Simulation summary

| Compound | Symmetry | Functional | Result |
|---|---|---|---|
| Ag1 Si2 Ti2 | #12 | r²SCAN | mass per unit volume 5.52 g/cc; cohesive energy (E_coh) 4.71 eV atom⁻¹; density of states at the Fermi level 0.581 per eV per atom |
| 211 MAX phase Ta2AlC | - | r²SCAN | ΔEf -0.59 eV atom⁻¹ |